Computed values

crystal & space group & case & functional & shortest O–In bond length, q = 0 [angstrom] & distance of the O atom from the lattice site, charge 0 [angstrom] \\
\hline
gamma-InSe & R3m & O on Se's site, on the 3a site with 3 In neighbours at a mean 2.65 Å & DD-RSH-CAM & 2.12 & 0.80 \\